| Formula | Space group | Case | Functional | Calculated minimum direct band gap [eV] |
|---|---|---|---|---|
| Rb2PbCd2Te4 | C2/m | on the lattice of Rb2PbCd2Se4 | HSE | 1.795 |